First-principles data

r²SCAN gives Ba4PoO6 in R-3c, #167 a formation energy per atom of -2.39 eV atom⁻¹.
r²SCAN gives Cr2Pu3N6 in I4/mmm, #139 a formation energy per atom of -1.24 eV atom⁻¹.
r2SCAN+U gives Ra2PuO2(PO4)2 in C2/m, #12 a formation energy per atom of -3.00 eV atom⁻¹.
r²SCAN gives CdPtSn2O6 in Cmmm, #65 a formation energy per atom of -1.46 eV atom⁻¹.
r²SCAN predicts that Ni8Al2Sn in C2/m, #12 has a formation energy per atom of -0.28 eV atom⁻¹.
r²SCAN gives TiNb5C6 in C2/m a formation energy per atom of -0.71 eV atom⁻¹.
r²SCAN predicts that Zr2As in I4/mmm, #139 has a formation energy per atom of -1.01 eV atom⁻¹.
r²SCAN gives MnAu4Al2 in I4/mmm, #139 a formation energy per atom of -0.31 eV atom⁻¹.
r2SCAN+rVV10 predicts that La6Ru2PtCl3 in C2/m, #12 has a formation energy per atom of -1.36 eV atom⁻¹.
r2SCAN+rVV10 predicts that Cs3As in P6_3cm, #185 has a formation energy per atom of -0.47 eV atom⁻¹.
r²SCAN gives PdAuO2 in C2/m a formation energy per atom of -0.34 eV atom⁻¹.
r2SCAN+rVV10 predicts that Sr4InBi8 in Pmm2, #25 has a formation energy per atom of -0.60 eV atom⁻¹.